Relaxed structures from a DFT study of amorphous Ti54Al36C10; melt-quenched

They can include metastable forms, forms that only their symmetry keeps from distorting, and reference structures, such as a clean host or a free molecule. Many lattices were held, and may come from another functional. Learned potentials proposed many of the starting structures, and made any amorphous part.

A cell of the glass (50 Al, 14 C and 76 Ti atoms), relaxed in PBEsol with its volume free:
140
Lattice="12.9136 0 0 0 12.9136 0 0 0 12.9136" pbc="T T T"
Al 9.825 11.623 0.139
Al 1.806 3.519 0.238
Ti 4.866 6.964 0.268
Ti 7.057 10.723 0.35
Ti 7.574 0.65 0.494
Ti 7.222 5.593 0.483
C 3.182 8.076 0.739
Ti 4.232 9.867 0.676
Ti 1.973 6.388 0.867
Al 2.618 12.095 1.037
Ti 12.067 5.18 1.14
Ti 9.63 6.355 1.121
Ti 9.395 9.115 1.105
Al 11.944 10.175 1.092
Ti 9.411 3.819 1.481
Al 0.955 1.15 1.631
Ti 3.988 4.299 1.565
Ti 6.516 2.973 1.682
Al 6.794 8.116 1.734
Ti 1.598 9.1 1.679
Al 5.395 12.808 1.81
C 7.69 9.903 2.101
Al 11.317 12.741 2.221
Al 11.655 2.639 2.254
C 7.753 4.774 2.275
Ti 11.685 7.757 2.333
Ti 8.519 11.766 2.61
Al 9.175 1.497 2.713
Al 3.797 7.822 2.657
Ti 1.353 3.641 2.752
Ti 5.895 5.677 2.775
Ti 3.518 1.613 2.909
Al 5.943 10.443 2.991
Al 0.81 6.191 3.262
Al 3.246 10.472 3.314
Ti 0.65 11.481 3.329
C 3.28 3.606 3.445
Al 10.705 5.245 3.479
Ti 8.321 6.499 3.472
Ti 10.973 10.284 3.538
Ti 6.73 1.17 3.851
Ti 8.117 9.331 4.005
Ti 5.288 3.55 4.107
Ti 8.034 3.814 4.107
Ti 3.47 5.582 4.119
Ti 1.564 8.558 4.247
Ti 0.071 1.416 4.303
Al 5.908 7.835 4.373
C 9.218 11.031 4.425
Al 4.757 12.317 4.454
Al 10.201 7.927 4.733
Ti 10.44 12.701 4.722
Al 12.659 4.179 4.881
Al 2.329 0.233 4.963
Ti 10.473 2.614 4.968
Ti 2.25 3.112 5.259
Al 12.475 7.077 5.348
Ti 7.467 11.724 5.326
Ti 6.545 5.659 5.636
Ti 5.146 10.011 5.567
Al 4.629 1.642 5.704
Al 12.534 9.882 5.707
C 11.663 1.031 5.857
Al 8.427 1.24 5.885
Al 3.491 7.921 5.947
Ti 2.41 10.627 5.924
Ti 9.59 5.48 6.097
Ti 1.803 5.824 6.066
Ti 9.89 10.418 6.313
C 0.807 4.058 6.539
Ti 7.014 3.353 6.598
Ti 8.214 8.114 6.583
Ti 0.149 12.541 6.578
Al 4.348 4.258 6.671
Ti 12.53 2.457 7.1
Al 5.72 7.87 7.248
C 0.795 10.545 7.226
Ti 10.931 7.958 7.324
Ti 4.599 12.16 7.285
Ti 1.183 8.374 7.42
Ti 10.527 0.354 7.535
Ti 2.528 1.299 7.509
Ti 12.365 5.371 7.456
Al 6.882 10.408 7.522
Al 9.835 3.109 7.576
C 9.235 6.739 7.758
Ti 2.02 3.903 8.141
Al 5.441 1.714 8.152
Ti 7.349 5.958 8.27
Ti 3.735 6.471 8.405
Ti 11.962 10.541 8.388
Al 7.882 0.644 8.475
Ti 2.087 11.656 8.473
Ti 3.974 9.511 8.75
Ti 9.119 11.015 8.846
Ti 10.07 5.381 9.131
C 2.493 7.981 9.196
C 4.053 11.602 9.235
Ti 0.444 1.059 9.306
Al 7.746 3.382 9.295
Ti 9.261 8.12 9.373
Ti 4.913 3.989 9.461
Al 12.485 3.636 9.633
Ti 6.819 8.787 9.57
C 3.041 4.882 9.674
Ti 1.414 6.256 9.674
Al 11.922 7.611 9.706
Ti 6.09 11.673 9.826
Ti 3.77 0.711 9.934
Al 1.181 9.357 9.883
Ti 10.104 2.205 10.13
Al 10.95 12.545 10.371
Al 5.527 6.617 10.529
Al 0.42 11.671 10.464
Ti 2.407 3.102 10.633
Ti 6.301 1.599 10.822
Ti 8.057 5.498 10.892
C 4.464 2.556 10.963
Al 8.4 12.765 11
Ti 3.145 11.166 11.099
Ti 11.358 9.859 11.241
Al 8.673 9.995 11.245
Ti 5.306 9.514 11.375
Ti 2.871 8.115 11.505
Al 3.27 5.42 11.638
Al 0.151 5.101 11.672
C 1.518 6.548 11.727
Al 1.697 0.788 11.791
Ti 10.25 7.247 11.832
Al 10.439 4.428 11.877
Al 8.088 3.048 12.139
Al 7.527 7.894 12.095
Al 5.52 3.929 12.172
Al 5.231 12.343 12.202
Ti 12.439 2.473 12.252
Al 1.067 10.217 12.391
Al 12.832 7.737 12.555
Ti 12.449 12.526 12.753
Ti 10.156 1.356 12.873
Ti 4.031 1.768 12.875

A cell of the glass (50 Al, 14 C and 76 Ti atoms), relaxed in PBEsol with its volume free:
140
Lattice="12.9135 0 0 0 12.9135 0 0 0 12.9135" pbc="T T T"
Ti 6.934 7.845 0.108
Al 4.335 11.331 0.068
Ti 10.947 0.804 0.297
Ti 9.11 9.389 0.424
Ti 2.263 9.484 0.397
C 9.1 1.69 0.478
Ti 3.18 1.021 0.6
Ti 7.142 2.593 0.551
Ti 0.929 11.933 0.898
Ti 4.476 3.587 1.036
Al 9.446 6.601 1.037
Ti 11.493 10.533 0.983
Al 0.624 7.358 1.14
Ti 8.713 12.209 1.075
Ti 9.539 3.771 1.189
Al 4.64 8.887 1.183
C 5.251 1.71 1.334
C 2.566 2.884 1.492
Ti 12.176 5.089 1.537
Al 4.864 6.185 1.48
Ti 0.738 1.862 1.717
Ti 6.843 10.103 1.952
Ti 5.885 12.823 2.024
C 1.978 0.217 2.157
Ti 7.198 5.177 2.203
Ti 2.08 4.782 2.279
C 7.849 3.247 2.359
Al 2.807 7.553 2.485
Ti 8.788 1.332 2.611
Al 0.774 9.645 2.601
Ti 3.328 11.639 2.688
Al 11.29 2.77 2.825
Al 8.228 7.945 2.76
Ti 11.221 8.114 2.834
Al 11.385 0.048 2.864
Al 9.424 10.271 2.957
Ti 6.045 2.575 3.173
Ti 3.176 1.711 3.268
Al 10.157 5.678 3.263
Al 5.592 7.598 3.64
Al 0.352 6.474 3.67
Ti 4.577 4.829 3.76
Al 11.791 10.626 3.922
Al 7.578 11.834 3.902
Ti 1.096 12.319 3.971
Ti 8.864 3.612 4.083
Al 5.339 10.5 4.095
Al 2.637 9.337 4.436
Ti 0.423 2.047 4.519
C 3.065 12.716 4.505
Al 7.847 6.228 4.735
Al 4.976 0.375 4.91
Ti 7.565 1.273 5.009
Al 1.914 4.179 4.951
Ti 2.914 6.699 4.968
Ti 10.374 1.555 5.054
Ti 7.505 9.172 5.105
Ti 11.697 4.18 5.174
Ti 0.052 8.687 5.288
Ti 9.804 11.804 5.348
Al 10.14 9.107 5.373
Al 6.61 3.908 5.52
Al 10.686 6.685 5.669
Ti 4.184 2.984 5.845
Ti 3.56 11.245 5.972
C 12.036 2.358 6.083
Ti 4.741 8.758 6.053
Ti 2.311 0.8 6.178
Ti 5.49 6.176 6.201
Al 0.584 6.121 6.33
Ti 12.323 0.333 6.504
Al 8.757 3.075 6.61
Al 1.065 11.084 6.72
Ti 6.453 11.522 6.674
C 3.732 7.085 6.823
Al 8.955 0.515 7.202
Ti 2.18 8.455 7.191
Al 11.468 10.363 7.192
Al 6.423 1.796 7.307
Ti 0.604 3.338 7.335
Ti 8.249 5.518 7.342
Ti 3.038 5.188 7.388
Al 7.044 8.044 7.581
Al 11.22 5.294 7.737
Ti 8.743 10.319 7.666
Ti 4.426 0.096 7.802
Ti 10.934 2.499 7.832
Al 12.468 8.073 7.967
C 6.384 6.131 8.063
Al 3.269 2.536 8.328
Ti 9.65 7.636 8.379
Al 5.221 9.686 8.44
C 12.103 0.941 8.547
Ti 5.545 4.257 8.515
C 6.849 10.845 8.615
Ti 4.606 7.124 8.728
Ti 2.964 10.895 8.738
Ti 10.76 12.28 8.853
Ti 1.112 0.351 8.952
C 12.702 2.206 9.026
Al 0.859 5.714 8.981
Ti 8.53 2.428 9.197
Al 0.427 10.363 9.261
Ti 7.884 12.399 9.442
C 9.34 10.92 9.623
Al 5.914 1.399 9.762
Al 9.376 5.048 9.798
Ti 7.145 6.495 9.927
Ti 11.894 4.027 9.951
Ti 10.813 9.523 9.957
Ti 2.044 8.037 10.115
Ti 7.713 9.549 10.094
Ti 5.372 11.599 10.123
Ti 1.408 2.947 10.16
Al 11.693 6.954 10.179
Ti 3.11 5.238 10.275
Al 3.339 0.578 10.475
Ti 11.425 1.353 10.526
C 3.887 7.124 10.747
Ti 6.909 3.522 10.87
Al 4.249 3.008 11.198
Al 9.199 7.602 11.198
Ti 4.716 8.956 11.283
Ti 2.202 11.114 11.259
Al 12.349 11.802 11.34
Ti 9.626 2.985 11.619
Ti 9.711 11.486 11.577
Ti 8.217 0.81 11.676
Ti 5.334 5.785 11.749
Ti 0.558 5.887 11.755
Ti 0.242 9.255 11.777
Al 0.931 0.961 11.909
Al 10.813 5.281 12.09
Ti 5.539 0.76 12.3
Al 6.975 11.039 12.275
Al 7.931 5.281 12.388
Al 12.288 3.145 12.469
Ti 2.021 3.808 12.641
Ti 2.982 6.884 12.625
Al 11.348 7.797 12.841

A cell of the glass (50 Al, 14 C and 76 Ti atoms), relaxed in PBEsol with its volume free:
140
Lattice="12.9161 0 0 0 12.9161 0 0 0 12.9161" pbc="T T T"
Ti 6.311 3.603 0.007
Al 12.215 3.551 0.045
Al 0.551 6.05 0.244
Ti 5.27 0.809 0.262
Ti 10.749 6.066 0.373
Ti 7.902 12.113 0.482
Ti 3.004 4.826 0.597
Ti 2.59 9.634 0.575
Ti 5.89 10.171 0.643
Ti 5.906 7.426 0.671
Al 8.216 1.751 1.02
Ti 1.863 2.392 0.952
Ti 8.276 8.64 0.958
Al 0.111 10.667 1.099
Al 2.109 12.411 1.089
Ti 3.125 7.154 1.173
C 6.119 12.134 1.493
Al 10.387 0.158 1.592
Al 11.042 8.698 1.658
Ti 9.946 3.788 1.879
Al 12.468 2.021 2.129
Al 8.502 6.16 2.146
Ti 5.746 5.472 2.174
Ti 0.803 7.998 2.235
Al 9.313 10.678 2.183
Ti 4.512 3.211 2.279
Ti 4.264 11.663 2.347
C 2.427 3.839 2.395
Ti 0.48 4.66 2.373
C 4.671 7.148 2.635
Al 4.145 9.082 2.629
Al 3.233 1.084 2.884
Al 7.316 3.375 2.868
Ti 6.081 0.77 3.064
Ti 6.731 8.099 3.106
Al 1.837 10.5 3.122
Al 11.025 5.959 3.202
Ti 6.82 10.937 3.165
Ti 11.678 10.923 3.4
Ti 3.292 5.39 3.539
Ti 0.947 0.042 3.778
Al 11.332 0.615 3.937
Ti 8.837 1.258 3.869
Ti 9.303 8.468 3.957
Al 11.315 3.36 4.062
Ti 1.534 2.965 4.197
Ti 12.15 8.222 4.185
C 5.295 12.029 4.154
Ti 8.922 4.689 4.601
Al 1.006 6.21 4.559
Ti 4.773 7.452 4.712
Al 9.126 11.312 4.718
Ti 5.696 4.728 4.846
Al 2.2 8.496 4.803
Ti 4.516 10.266 4.944
Al 4.309 2.42 5.002
Ti 3.643 12.705 5.244
Al 7.416 6.774 5.338
Al 0.374 10.297 5.441
Ti 7.135 2.448 5.536
Ti 7.049 9.361 5.55
Ti 6.702 12.456 5.606
C 4.001 5.808 5.655
Al 10.514 6.762 5.829
Ti 11.426 12.128 6.045
Ti 12.219 1.877 6.086
Ti 12.468 4.718 6.078
C 0.916 3.156 6.243
Ti 10.768 9.517 6.183
Ti 2.684 4.369 6.4
Al 1.161 12.397 6.518
Al 9.052 0.569 6.643
Al 9.775 3.063 6.586
Ti 2.319 1.721 6.744
Ti 0.2 7.857 6.671
Ti 2.712 6.986 7.036
Al 4.859 8.74 7.111
Ti 7.823 4.812 7.217
Al 8.522 10.641 7.21
Al 5.157 3.525 7.329
Ti 5.365 6.124 7.328
Ti 2.444 10.022 7.274
Al 5.092 1.002 7.363
Al 4.895 11.356 7.46
Ti 8.649 7.791 7.579
Ti 10.656 5.211 8.047
Ti 12.782 10.613 8.228
Al 12.616 0.577 8.307
Ti 7.435 2.187 8.282
Ti 0.478 3.25 8.292
Al 10.334 11.93 8.449
Al 11.291 8.047 8.558
Ti 0.514 5.916 8.66
Ti 7.36 12.459 8.737
Ti 6.643 9.532 8.903
C 2.361 6.808 9.121
Ti 10.26 1.724 9.189
Al 3.076 2.299 9.24
C 1.829 10.546 9.237
Ti 2.1 12.611 9.166
Ti 3.274 4.964 9.294
Ti 1.201 8.554 9.316
Ti 4.269 7.591 9.369
C 5.639 11.461 9.368
C 5.166 5.704 9.468
Ti 7.066 6.363 9.54
C 8.121 8.122 9.533
Ti 9.259 9.807 9.717
Al 8.642 4.041 9.804
Ti 3.865 10.392 9.796
Ti 5.861 3.658 9.997
Ti 5.014 0.484 10.222
Ti 9.611 6.59 10.205
Al 11.407 4.055 10.37
Al 11.767 9.761 10.546
Al 11.813 12.383 10.571
Ti 0.136 1.895 10.753
Al 9.179 12.356 10.823
C 0.863 0.001 10.924
Al 12.235 6.662 10.912
Al 1.248 4.277 11.045
Ti 7.611 1.59 11.081
Al 6.648 11.258 11.111
Ti 2.238 6.858 11.226
Ti 1.188 10.936 11.266
C 3.086 4.975 11.406
Ti 7.186 8.497 11.399
C 5.685 2.13 11.522
Ti 4.985 5.8 11.579
Al 2.54 0.769 11.697
Ti 3.809 3.044 11.72
Al 4.358 8.581 11.792
Al 10.122 8.402 12.025
Ti 10.518 1.357 12.109
Al 3.941 11.52 12.229
Al 9.296 3.725 12.284
Ti 7.929 5.964 12.261
Al 0.23 8.577 12.503
Ti 10.673 11.02 12.753
Ti 12.816 0.249 12.877
